Computed values

Task: estimate the r²SCAN shifted to the HSE06 gap + SOC result for UKRbO4 [I4mm].
Answer: onset of direct absorption at 1 per μm 3.86 eV, calculated onset above band gap 0.56 eV, onset of direct absorption at 10 per μm 4.51 eV, direct absorption at 589 nm 0.00 per μm and efficiency of an ideal solar cell 0.5 μm thick by direct absorption 0.3 %

Task: estimate the r²SCAN+U shifted to the HSE06 gap result for gadolinite (FeBe2Y2Si2O10).
Answer: onset of direct absorption at 1 per μm 5.54 eV, calculated onset above band gap 1.32 eV, onset of direct absorption at 10 per μm 6.59 eV, direct absorption at 589 nm 0.00 per μm and efficiency of an ideal solar cell 0.5 μm thick by direct absorption 0.0 %

Q: What does r²SCAN+rVV10 shifted to the HSE06 gap give for CaGa2Br8 [C2/m]?
A: The onset of direct absorption at 1 per μm is 4.39 eV, the calculated onset above band gap is 0.09 eV, the onset of direct absorption at 10 per μm is 5.20 eV, the direct absorption at 589 nm is 0.00 per μm and the efficiency of an ideal solar cell 0.5 μm thick by direct absorption is 0.0 %.

Task: estimate the r²SCAN+U shifted to the HSE06 gap result for FeMg30SrO32 [P4/mmm].
Answer: onset of direct absorption at 1 per μm 5.69 eV, calculated onset above band gap 2.13 eV, onset of direct absorption at 10 per μm 6.25 eV, direct absorption at 589 nm 0.00 per μm and efficiency of an ideal solar cell 0.5 μm thick by direct absorption 0.0 %

Task: estimate the r²SCAN+rVV10 shifted to the HSE06 gap result for C7H3Br2N [C2/m].
Answer: onset of direct absorption at 1 per μm 4.18 eV, calculated onset above band gap 0.05 eV, onset of direct absorption at 10 per μm 4.26 eV, direct absorption at 589 nm 0.00 per μm and efficiency of an ideal solar cell 0.5 μm thick by direct absorption 0.0 %

Q: What does r²SCAN+rVV10 shifted to the HSE06 gap give for ZnMg5Cl12 [C2/m]?
A: The onset of direct absorption at 1 per μm is 6.57 eV, the calculated onset above band gap is 0.06 eV, the onset of direct absorption at 10 per μm is 6.94 eV, the direct absorption at 589 nm is 0.00 per μm and the efficiency of an ideal solar cell 0.5 μm thick by direct absorption is 0.0 %.

Task: estimate the r²SCAN shifted to the HSE06 gap result for PaAcSr2O6 [P21/c].
Answer: onset of direct absorption at 1 per μm 6.10 eV, calculated onset above band gap 0.76 eV, onset of direct absorption at 10 per μm 6.35 eV, direct absorption at 589 nm 0.00 per μm and efficiency of an ideal solar cell 0.5 μm thick by direct absorption 0.0 %

Q: What does r²SCAN shifted to the HSE06 gap give for SrFeOSe [Pnma]?
A: The onset of direct absorption at 1 per μm is 2.84 eV, the calculated onset above band gap is 0.10 eV, the onset of direct absorption at 10 per μm is 2.86 eV, the direct absorption at 589 nm is 0.00 per μm and the efficiency of an ideal solar cell 0.5 μm thick by direct absorption is 6.1 %.

Q: What does r²SCAN shifted to the HSE06 gap + SOC give for Na3BiSiO7C [P21/m]?
A: The onset of direct absorption at 1 per μm is 3.96 eV, the calculated onset above band gap is 0.03 eV, the onset of direct absorption at 10 per μm is 4.11 eV, the direct absorption at 589 nm is 0.00 per μm and the efficiency of an ideal solar cell 0.5 μm thick by direct absorption is 0.0 %.

Task: estimate the r²SCAN+rVV10 shifted to the HSE06 gap result for TlCsSiSe3 [P-1].
Answer: onset of direct absorption at 1 per μm 2.95 eV, calculated onset above band gap 0.34 eV, onset of direct absorption at 10 per μm 3.21 eV, direct absorption at 589 nm 0.00 per μm and efficiency of an ideal solar cell 0.5 μm thick by direct absorption 4.5 %

Task: estimate the r²SCAN+U+rVV10 shifted to the HSE06 gap result for Fe2LiKCl8 [C2/m].
Answer: onset of direct absorption at 1 per μm 3.62 eV, calculated onset above band gap 0.08 eV, onset of direct absorption at 10 per μm 3.83 eV, direct absorption at 589 nm 0.00 per μm and efficiency of an ideal solar cell 0.5 μm thick by direct absorption 0.8 %

Task: estimate the r²SCAN shifted to the HSE06 gap result for Na2BaNpF8 [I-4m2].
Answer: onset of direct absorption at 1 per μm 6.83 eV, calculated onset above band gap 2.71 eV, onset of direct absorption at 10 per μm 7.03 eV, direct absorption at 589 nm 0.00 per μm and efficiency of an ideal solar cell 0.5 μm thick by direct absorption 0.0 %

Task: estimate the r²SCAN shifted to the HSE06 gap result for Na3Li2PuO6 [C2/m].
Answer: onset of direct absorption at 1 per μm 3.46 eV, calculated onset above band gap 0.13 eV, onset of direct absorption at 10 per μm 3.56 eV, direct absorption at 589 nm 0.00 per μm and efficiency of an ideal solar cell 0.5 μm thick by direct absorption 1.4 %

Q: What does r²SCAN shifted to the HSE06 gap give for aluminium orthovanadate [Pnc2]?
A: The onset of direct absorption at 1 per μm is 3.34 eV, the calculated onset above band gap is 0.08 eV, the onset of direct absorption at 10 per μm is 3.43 eV, the direct absorption at 589 nm is 0.00 per μm and the efficiency of an ideal solar cell 0.5 μm thick by direct absorption is 2.0 %.

Q: What does r²SCAN+rVV10 shifted to the HSE06 gap give for CsTbSiS4 [P212121] (remark: 4f levels left out)?
A: The onset of direct absorption at 1 per μm is 4.15 eV, the calculated onset above band gap is 0.26 eV, the onset of direct absorption at 10 per μm is 4.51 eV, the direct absorption at 589 nm is 0.00 per μm and the efficiency of an ideal solar cell 0.5 μm thick by direct absorption is 0.0 %.

Q: What does r²SCAN+U shifted to the HSE06 gap give for Mn3FeP4O16 [Cm]?
A: The onset of direct absorption at 1 per μm is 2.92 eV, the calculated onset above band gap is 0.00 eV, the onset of direct absorption at 10 per μm is 3.93 eV, the direct absorption at 589 nm is 0.00 per μm and the efficiency of an ideal solar cell 0.5 μm thick by direct absorption is 5.5 %.